{"compound": "GaSb", "system": "V_Sb defect, total spin moment of 1 μB in the 0 charge state and 0 μB in the -1 charge state", "method": "DFT (r2SCAN)", "remark": "one charge is never the lowest (negative U); the same atoms are lower as another defect", "ΔQ (0/-1) [amu^½ Å]": 17.00, "peak atomic displacement for the 0/-1 charge-state pair [angstrom]": 1.07}